Computed values

1. S2Se2SnV in P3m1, +1% biaxial strain in the (0001) plane: PBE+D3(BJ) lattice parameter along the a axis 3.584 Å, lattice constant c 11.67 Å, density 5.009 g/cm3, nearest-neighbor distance averaged over all atoms 2.528 Å, minimum first-shell distance around S 2.403 Å, distance from S to its farthest first-shell neighbor 2.567 Å